Simulation summary

## amorphous In-Ga-Zn oxide (In:Ga:Zn = 2:1:2), Ga atom (bonded to 5 O; 3.26 Å from the defect) at interstitial H (charge -1; as H on metal; nearest metals Ga at 1.7 Å, Ga at 1.8 Å, In at 2.7 Å, Zn at 3.0 Å and Ga at 3.3 Å)
HSE06 on r2SCAN geometries results
remark: such values missed their lab check; a learned potential made the glass; usually not the lowest form at this charge
⁷¹Ga QCC (C_Q): 9.3 MHz

## amorphous InGaZnO_x (In/Ga/Zn molar ratio 1/2/1), Ga atom (bonded to 4 O at 1.79 to 1.90 Å) (the lower in coupling of 2 such), defect-free, quenched sample 1
r2SCAN results
remark: such values missed their lab check; a learned potential made the glass; the sign means little, as η is near 1
⁷¹Ga QCC (C_Q): 17.8 MHz
EFG tensor asymmetry: 0.94

## glassy Ga₂O₃, Ga atom (bonded to 5 O; 3.24 Å from the defect) at an O vacancy holding one H (charge -1; as H on metal; the missing O was bonded to 4 Ga; nearest metals Ga at 1.2 Å, Ga at 1.5 Å, Ga at 3.2 Å, Ga at 3.4 Å and Ga at 3.4 Å)
r2SCAN results
remark: such values missed their lab check; a learned potential made the glass; metals trap two of the electrons, and in HSE06 such forms are almost never as stable as charge +1
⁷¹Ga QCC (C_Q): 18.8 MHz
EFG tensor asymmetry: 0.19

## amorphous InGaZnO4 of low density (5.53 g/cm³), Ga atom (bonded to 4 O; 3.93 Å from the defect) at an O vacancy holding one H (charge +1; as H on metal; the missing O was bonded to 1 In and 2 Zn; nearest metals Zn at 1.5 Å, Zn at 1.6 Å, In at 2.5 Å, Ga at 2.9 Å and Zn at 3.4 Å)
r2SCAN results
remark: such values missed their lab check; a learned potential made the glass
⁷¹Ga QCC (C_Q): -15.1 MHz
EFG tensor asymmetry: 0.69

## amorphous InGaZnO_x (In/Ga/Zn molar ratio 5/1/3), Ga atom (bonded to 4 O; 3.51 Å from the defect) at interstitial H (charge -1; as H on metal; nearest metals Zn at 1.7 Å, Ga at 1.7 Å, Zn at 2.8 Å, Zn at 2.9 Å and Ga at 3.1 Å)
r2SCAN results
remark: such values missed their lab check; a learned potential made the glass; usually not the lowest form at this charge; includes a lasting rearrangement of the glass
⁷¹Ga QCC (C_Q): -11.6 MHz
EFG tensor asymmetry: 0.15

## amorphous InGaZnO_x (In/Ga/Zn molar ratio 2/2/1), Ga atom (bonded to 4 O at 1.81 to 1.91 Å) (the higher in coupling of 2 such), defect-free, quenched sample 8
r2SCAN with semicore states results
remark: such values missed their lab check; a learned potential made the glass
⁷¹Ga QCC (C_Q): 25.2 MHz

## amorphous In-Ga-Zn oxide (In:Ga:Zn = 1:3:6), Ga atom (bonded to 4 O at 1.84 to 1.88 Å), defect-free, quenched sample 3
r2SCAN results
remark: such values missed their lab check; a learned potential made the glass
⁷¹Ga QCC (C_Q): 11.1 MHz
EFG tensor asymmetry: 0.87

## amorphous InGaZnO_x (In/Ga/Zn molar ratio 1/1/2), Ga atom (bonded to 4 O at 1.83 to 1.97 Å), defect-free, quenched sample 5
r2SCAN with semicore states results
remark: such values missed their lab check; a learned potential made the glass
⁷¹Ga QCC (C_Q): 16.0 MHz

## amorphous InGaZnO_x (In/Ga/Zn molar ratio 1/1/4), Ga atom (bonded to 4 O at 1.81 to 1.91 Å), defect-free, quenched sample 2
r2SCAN with semicore states results
remark: such values missed their lab check; a learned potential made the glass
⁷¹Ga QCC (C_Q): 13.3 MHz

## amorphous Ga-Zn oxide (Ga:Zn = 1:5), Ga atom (with a share of the trapped electrons; neighbours O at 1.82, 1.88 and 1.89 Å; nearest metal Ga at 2.59 Å; 1.58 Å from the defect) at an O vacancy (charge 0; the missing O was bonded to 2 Ga and 1 Zn; nearest metals Ga at 1.4 Å, Ga at 1.6 Å, Zn at 1.7 Å, Zn at 3.3 Å and Zn at 3.4 Å)
r2SCAN results
remark: such values missed their lab check; a learned potential made the glass; the sign means little, as η is near 1
⁷¹Ga QCC (C_Q): -9.1 MHz
EFG tensor asymmetry: 0.90

## amorphous In-Ga oxide (In:Ga = 2:1), Ga atom (bonded to 6 O; 2.64 Å from the defect) at interstitial H (charge -1; as a hydroxyl; nearest metals Ga at 2.4 Å, In at 2.5 Å, Ga at 2.6 Å, In at 2.6 Å and In at 2.7 Å)
r2SCAN results
remark: such values missed their lab check; a learned potential made the glass; metals trap two of the electrons, and in HSE06 such forms are almost never as stable as charge +1
⁷¹Ga QCC (C_Q): 11.7 MHz
EFG tensor asymmetry: 0.76

## non-crystalline Ga-Zn oxide of metal composition Ga:Zn = 2:1, Ga atom (bonded to 4 O at 1.81 to 1.88 Å), defect-free, quenched sample 1
HSE06 on r2SCAN geometries results
remark: such values missed their lab check; a learned potential made the glass
⁷¹Ga QCC (C_Q): 11.7 MHz

## amorphous InGaZnO_x (In/Ga/Zn molar ratio 5/1/6), Ga atom (bonded to 5 O; 3.80 Å from the defect) at interstitial H (charge -1; as H on metal; nearest metals In at 2.1 Å, In at 2.2 Å, In at 2.2 Å, In at 2.9 Å and Zn at 2.9 Å)
LAK on r2SCAN geometries results
remark: such values missed their lab check; a learned potential made the glass; usually not the lowest form at this charge; the sign means little, as η is near 1
⁷¹Ga QCC (C_Q): 13.3 MHz

## amorphous In-Ga oxide (In:Ga = 1:2), Ga atom (bonded to 4 O and 1 H; to 5 O without the defect; 1.91 Å from the defect) at an O vacancy holding two H (charge 0; as two H on metals; the missing O was bonded to 4 Ga; nearest metals Ga at 1.6 Å, Ga at 2.1 Å, Ga at 2.3 Å, Ga at 2.3 Å and Ga at 3.2 Å)
LAK on r2SCAN geometries results
remark: such values missed their lab check; a learned potential made the glass
⁷¹Ga QCC (C_Q): 15.8 MHz

## amorphous InGaZnO_x (In/Ga/Zn molar ratio 1/4/1), Ga atom (bonded to 5 O; to 4 O without the defect; 3.98 Å from the defect) at interstitial H (charge -1; as H on metal; nearest metals Ga at 1.6 Å, Ga at 2.5 Å, In at 2.7 Å, Ga at 2.9 Å and Ga at 3.4 Å)
LAK on r2SCAN geometries results
remark: such values missed their lab check; a learned potential made the glass; usually not the lowest form at this charge
⁷¹Ga QCC (C_Q): -20.0 MHz

## non-crystalline Ga-Zn oxide of metal composition Ga:Zn = 1:2, Ga atom (neighbours O at 1.85, 1.86, 1.86 and 1.90 Å; nearest metal Ga at 2.93 Å; 2.84 Å from the defect) at interstitial H (charge +1; as a hydroxyl; nearest metals Zn at 2.5 Å, Zn at 2.7 Å, Zn at 2.8 Å, Ga at 2.8 Å and Ga at 3.1 Å)
LAK on r2SCAN geometries results
remark: such values missed their lab check; a learned potential made the glass; includes a lasting rearrangement of the glass
⁷¹Ga QCC (C_Q): -9.7 MHz
EFG tensor asymmetry: 0.82

## amorphous InGaZnO_x (In/Ga/Zn molar ratio 4/2/3), Ga atom (bonded to 4 O; 3.02 Å from the defect) at an O vacancy holding one H (charge +1; as H on metal; the missing O was bonded to 3 In; nearest metals In at 2.0 Å, In at 2.2 Å, In at 2.2 Å, Ga at 3.0 Å and Zn at 3.1 Å)
r2SCAN results
remark: such values missed their lab check; a learned potential made the glass
⁷¹Ga QCC (C_Q): 12.9 MHz
EFG tensor asymmetry: 0.22

## amorphous InGaZnO_x (In/Ga/Zn molar ratio 3/1/2), Ga atom (bonded to 4 O; 3.80 Å from the defect) at an O vacancy holding two H (charge 0; as two H on metals; the missing O was bonded to 1 In, 1 Ga and 2 Zn; nearest metals Zn at 1.9 Å, Ga at 1.9 Å, Zn at 2.2 Å, In at 2.8 Å and Ga at 3.4 Å)
r2SCAN results
remark: such values missed their lab check; a learned potential made the glass
⁷¹Ga QCC (C_Q): 11.1 MHz
EFG tensor asymmetry: 0.56

## non-crystalline Ga-Zn oxide of metal composition Ga:Zn = 1:1, Ga atom (bonded to 4 O; 3.62 Å from the defect) at interstitial H (charge -1; as a hydroxyl; nearest metals Zn at 2.5 Å, Ga at 2.6 Å, Zn at 2.6 Å, Zn at 2.6 Å and Zn at 2.6 Å)
LAK on r2SCAN geometries results
remark: such values missed their lab check; a learned potential made the glass; it may ionize in a larger cell; metals trap two of the electrons, and in HSE06 such forms are almost never as stable as charge +1; includes a lasting rearrangement of the glass
⁷¹Ga QCC (C_Q): -4.9 MHz

## non-crystalline Ga-Zn oxide of metal composition Ga:Zn = 5:1, Ga atom (bonded to 4 O at 1.82 to 1.90 Å), defect-free, quenched sample 2
r2SCAN with semicore states results
remark: such values missed their lab check; a learned potential made the glass
⁷¹Ga QCC (C_Q): -24.2 MHz

## amorphous In-Ga oxide (In:Ga = 1:1), Ga atom (bonded to 4 O; 3.05 Å from the defect) at an O vacancy (charge 0; the missing O was bonded to 1 In and 2 Ga; nearest metals Ga at 1.6 Å, In at 1.6 Å, Ga at 2.7 Å, Ga at 3.0 Å and In at 3.2 Å)
HSE06 on r2SCAN geometries results
remark: such values missed their lab check; a learned potential made the glass
⁷¹Ga QCC (C_Q): 10.2 MHz

## amorphous InGaZnO_x (In/Ga/Zn molar ratio 2/3/1), Ga atom (bonded to 4 O; 3.00 Å from the defect) at an O vacancy holding two H (charge 0; as two H on metals; the missing O was bonded to 1 In and 2 Ga; nearest metals Ga at 1.8 Å, In at 2.1 Å, Ga at 2.5 Å, Zn at 3.3 Å and Ga at 3.4 Å)
r2SCAN results
remark: such values missed their lab check; a learned potential made the glass
⁷¹Ga QCC (C_Q): -21.9 MHz
EFG tensor asymmetry: 0.80

## amorphous In-Ga-Zn oxide (In:Ga:Zn = 1:3:2), Ga atom (bonded to 4 O at 1.85 to 1.88 Å) (the higher in coupling of 2 such), defect-free, quenched sample 7
HSE06 on r2SCAN geometries results
remark: such values missed their lab check; a learned potential made the glass
⁷¹Ga QCC (C_Q): 16.3 MHz

## non-crystalline In-Ga oxide of metal composition In:Ga = 3:1, Ga atom (bonded to 4 O; 2.80 Å from the defect) at interstitial H (charge -1; as a hydroxyl; nearest metals Ga at 2.4 Å, Ga at 2.5 Å, In at 2.7 Å, Ga at 2.8 Å and In at 3.0 Å)
HSE06 on r2SCAN geometries results
remark: such values missed their lab check; a learned potential made the glass; it may ionize in a larger cell; metals trap two of the electrons, and in HSE06 such forms are almost never as stable as charge +1; includes a lasting rearrangement of the glass
⁷¹Ga QCC (C_Q): 20.5 MHz

## amorphous InGaZnO_x (In/Ga/Zn molar ratio 3/1/1), Ga atom (bonded to 4 O; 3.14 Å from the defect) at interstitial H (charge -1; as H on metal; nearest metals In at 1.8 Å, Ga at 1.8 Å, In at 3.1 Å, Ga at 3.1 Å and In at 3.4 Å)
r2SCAN results
remark: such values missed their lab check; a learned potential made the glass; usually not the lowest form at this charge; the sign means little, as η is near 1
⁷¹Ga QCC (C_Q): -8.9 MHz
EFG tensor asymmetry: 0.91

## amorphous InGaZnO_x (In/Ga/Zn molar ratio 3/2/1), Ga atom (bonded to 5 O at 1.85 to 2.00 Å), defect-free, quenched sample 2
r2SCAN results
remark: such values missed their lab check; a learned potential made the glass
⁷¹Ga QCC (C_Q): 17.7 MHz
EFG tensor asymmetry: 0.62

## amorphous InGaZnO_x (In/Ga/Zn molar ratio 2/1/1), Ga atom (bonded to 4 O; 3.82 Å from the defect) at an O vacancy holding two H (charge +2; as one H on metal and a hydroxyl; the missing O was bonded to 2 In and 2 Zn; nearest metals Zn at 1.9 Å, In at 2.2 Å, In at 2.2 Å, Zn at 2.6 Å and Zn at 3.5 Å)
HSE06 on r2SCAN geometries results
remark: such values missed their lab check; a learned potential made the glass; the sign means little, as η is near 1
⁷¹Ga QCC (C_Q): 20.2 MHz